Crystal, Space group, System, Theory, Remark, Result
BaCuSr₂, R3m, -, LDA, -, density of states within about 0.4 eV of the Fermi level 1.070 states/eV per atom
PbSn₃Ti₁₂, Imm2, -, r2SCAN, -, formation energy -0.28 eV/atom
WZn₃Zr₄, P4/mmm, "Ni on the Zn site (Ni_{Zn}) (next to 1 W, 5 Zn and 8 Zr), 1-in-12 replacement", r2SCAN, -, substitution energy 0.32 eV
Ca2SnO4, Pbam, "(100) surface, 14.3 Å film", rigid-ion Morse (force field), -, surface energy 1.71 J/m2
As₂BaNiZn, I-4m2, -, SevenNet-l3i5 (machine-learned potential), -, formation energy -0.60 eV/atom
AgAl₃Sc₄, Pmmm, "La on the Sc site (La_{Sc}) (next to 8 Al), 1-in-16 replacement", r2SCAN+SOC, doubtful: it includes the strain energy of another functional's geometry, substitution energy 0.84 eV
WAlO4, Cmmm, "Mo substituting for W, 1 in 4", HSE06, doubtful: the cell's symmetry or starting geometry may have kept it from a lower structure, substitution energy 0.34 eV
MoTa₃, -, "(001)-oriented slab, parent-cubic {332} orientation, thickness of about 11 Å, with replacement of the outermost tantalum by niobium", r2SCAN, -, density of states within about 0.2 eV of the Fermi level 0.848 states/eV per atom